{"formula": "tetragonal MnNi₂Be₂", "sg": "P4mm, #99", "xc": "r2SCAN", "crystallographic density Dx [g/cm³]": 6.52, "E_coh per atom [eV per atom]": 4.38, "total density of states (TDOS) at EF [per eV per atom]": 0.49}
{"formula": "cubic NbNi₄Ga₃", "sg": "Im-3m, #229", "xc": "PBE", "crystallographic density Dx [g/cm³]": 8.50, "formation energy with respect to competing phases [meV atom⁻¹]": 123, "E_coh per atom [eV per atom]": 4.49, "total density of states (TDOS) at EF [per eV per atom]": 0.79}
{"formula": "orthorhombic HfGaSi", "sg": "Cmcm, #63", "xc": "r2SCAN", "crystallographic density Dx [g/cm³]": 9.07, "formation energy with respect to competing phases [meV atom⁻¹]": 42, "E_coh per atom [eV per atom]": 5.15, "total density of states (TDOS) at EF [per eV per atom]": 0.36}
{"formula": "tetragonal Eu₃Y₃O₂N₄", "sg": "P4/mmm, #123", "xc": "r2SCAN", "crystallographic density Dx [g/cm³]": 7.32, "E_coh per atom [eV per atom]": 5.83, "total density of states (TDOS) at EF [per eV per atom]": 0.69}
{"formula": "tetragonal CrAlP₂", "sg": "I-42d, #122", "xc": "r2SCAN", "crystallographic density Dx [g/cm³]": 2.88, "formation energy with respect to competing phases [meV atom⁻¹]": 311, "E_coh per atom [eV per atom]": 3.81, "total density of states (TDOS) at EF [per eV per atom]": 0.34}
{"formula": "orthorhombic Ni₇O₈", "sg": "Cmmm, #65", "xc": "r2SCAN+U", "crystallographic density Dx [g/cm³]": 6.28, "formation energy with respect to competing phases [meV atom⁻¹]": 24}
{"formula": "monoclinic AgMnF₄", "sg": "P2₁/c, #14", "xc": "r2SCAN+rVV10", "crystallographic density Dx [g/cm³]": 5.13, "formation energy with respect to competing phases [meV atom⁻¹]": -8, "E_coh per atom [eV per atom]": 4.03}
{"formula": "cubic Cu₃Cl₄", "sg": "P-43m, #215", "xc": "r2SCAN", "crystallographic density Dx [g/cm³]": 3.77, "E_coh per atom [eV per atom]": 3.10, "total density of states (TDOS) at EF [per eV per atom]": 0.819}
{"formula": "monoclinic K₃Au₃Bi₂", "sg": "C2/m, #12", "xc": "r2SCAN+rVV10", "crystallographic density Dx [g/cm³]": 7.11, "formation energy with respect to competing phases [meV atom⁻¹]": 37, "E_coh per atom [eV per atom]": 2.78}
{"formula": "NO2I", "sg": "Pmmn", "xc": "r2SCAN+D4", "crystallographic density Dx [g/cm³]": 3.25, "formation energy with respect to competing phases [meV atom⁻¹]": 163}
{"formula": "rhombohedral Pt₂HfTe₂", "sg": "R-3m, #166", "xc": "optB88-vdW", "crystallographic density Dx [g/cm³]": 11.37, "total density of states (TDOS) at EF [per eV per atom]": 0.64}
{"formula": "KCd4As3", "sg": "R-3m", "xc": "r2SCAN+rVV10", "crystallographic density Dx [g/cm³]": 5.73, "formation energy with respect to competing phases [meV atom⁻¹]": -27, "E_coh per atom [eV per atom]": 2.26}
{"formula": "monoclinic Na₂CuV₂F₁₄", "sg": "P2₁, #4", "xc": "r2SCAN+U+rVV10", "crystallographic density Dx [g/cm³]": 3.34, "formation energy with respect to competing phases [meV atom⁻¹]": 24}
{"formula": "N3Cl", "sg": "Cmc21", "xc": "r2SCAN+D4", "crystallographic density Dx [g/cm³]": 1.71, "formation energy with respect to competing phases [meV atom⁻¹]": 804}
{"formula": "monoclinic Lu₂CuPS₂", "sg": "C2, #5", "xc": "r2SCAN", "crystallographic density Dx [g/cm³]": 6.94, "formation energy with respect to competing phases [meV atom⁻¹]": 44, "E_coh per atom [eV per atom]": 5.31}
{"formula": "Zr2TiTe2", "sg": "I4/mmm", "xc": "r2SCAN+D4", "crystallographic density Dx [g/cm³]": 6.43, "formation energy with respect to competing phases [meV atom⁻¹]": 49, "total density of states (TDOS) at EF [per eV per atom]": 0.47}
{"formula": "orthorhombic potassium triiodide (KI₃)", "sg": "Amm2, #38", "xc": "r2SCAN", "crystallographic density Dx [g/cm³]": 3.45, "formation energy with respect to competing phases [meV atom⁻¹]": 30, "E_coh per atom [eV per atom]": 2.00}
{"formula": "tetragonal CuPtO₂", "sg": "I4₁22, #98", "xc": "r2SCAN", "crystallographic density Dx [g/cm³]": 10.22, "E_coh per atom [eV per atom]": 4.48}
{"formula": "monoclinic VP₂O₇", "sg": "P2₁/m, #11", "xc": "PBE", "crystallographic density Dx [g/cm³]": 3.58, "formation energy with respect to competing phases [meV atom⁻¹]": 234, "E_coh per atom [eV per atom]": 5.39}
{"formula": "tetragonal Ba₄AgCu₂FeO₈", "sg": "P4₂/mmc, #131", "xc": "r2SCAN+U", "crystallographic density Dx [g/cm³]": 6.37, "formation energy with respect to competing phases [meV atom⁻¹]": 44}
{"formula": "tetragonal Ba₄Cu₃MnO₈", "sg": "P4₂/mmc, #131", "xc": "r2SCAN+U", "crystallographic density Dx [g/cm³]": 6.20, "formation energy with respect to competing phases [meV atom⁻¹]": 48}
{"formula": "orthorhombic MnVN₂", "sg": "Cmcm, #63", "xc": "r2SCAN", "crystallographic density Dx [g/cm³]": 6.24, "formation energy with respect to competing phases [meV atom⁻¹]": 94, "total density of states (TDOS) at EF [per eV per atom]": 0.13}
{"formula": "monoclinic Li₂Fe₃MoO₈", "sg": "C2, #5", "xc": "r2SCAN+U", "crystallographic density Dx [g/cm³]": 4.41, "formation energy with respect to competing phases [meV atom⁻¹]": 96}
{"formula": "monoclinic U₂O₃Cl₄", "sg": "C2/m, #12", "xc": "r2SCAN+rVV10", "crystallographic density Dx [g/cm³]": 5.42, "formation energy with respect to competing phases [meV atom⁻¹]": 21, "E_coh per atom [eV per atom]": 5.60}
{"formula": "Na2MnFeH6", "sg": "R3m", "xc": "PBE", "crystallographic density Dx [g/cm³]": 2.73, "formation energy with respect to competing phases [meV atom⁻¹]": 87, "E_coh per atom [eV per atom]": 2.48}
{"formula": "hexagonal KNbS₂", "sg": "P6₃/mmc, #194", "xc": "r2SCAN+rVV10", "crystallographic density Dx [g/cm³]": 4.09, "formation energy with respect to competing phases [meV atom⁻¹]": -20, "E_coh per atom [eV per atom]": 4.88}
{"formula": "cubic Cu₂TiGa", "sg": "Fm-3m, #225", "xc": "r2SCANh", "crystallographic density Dx [g/cm³]": 7.69}
{"formula": "LiPbLuO4", "sg": "Imma", "xc": "r2SCAN", "crystallographic density Dx [g/cm³]": 7.60, "E_coh per atom [eV per atom]": 5.05}
{"formula": "trigonal manganese(II) hydride (MnH₂)", "sg": "P-3m1, #164", "xc": "r2SCAN+rVV10", "crystallographic density Dx [g/cm³]": 3.80, "E_coh per atom [eV per atom]": 2.70, "total density of states (TDOS) at EF [per eV per atom]": 0.179}
{"formula": "Ca2AuBi", "sg": "Fm-3m", "xc": "r2SCAN", "crystallographic density Dx [g/cm³]": 7.43}
{"formula": "hexagonal ZrNi₃Be₂", "sg": "P6/mmm, #191", "xc": "r2SCAN", "crystallographic density Dx [g/cm³]": 6.93, "formation energy with respect to competing phases [meV atom⁻¹]": 10, "E_coh per atom [eV per atom]": 4.99, "total density of states (TDOS) at EF [per eV per atom]": 0.46}
{"formula": "orthorhombic sodium tantalum oxide", "sg": "Pnma, #62", "measured": "density 7.127 g/cm³ (single crystal)", "xc": "r2SCAN", "crystallographic density Dx [g/cm³]": 7.15, "formation energy with respect to competing phases [meV atom⁻¹]": -57, "E_coh per atom [eV per atom]": 6.41}